Computed values

Crystal, Case, Method, Average first-shell W–F distance [Å], Average W–OH bond length [Å], Average tungsten–water bond length [Å], Total number of HBs donated to the outer solvating waters, Number of HOH···solute hydrogen bonds from the outer waters
aqueous [WF2(OH)3(H2O)]⁻, "octahedral, triplet", B3LYP-D4/C-PCM with 12 explicit outer waters, 2.058, 1.986, 2.247, 4, 7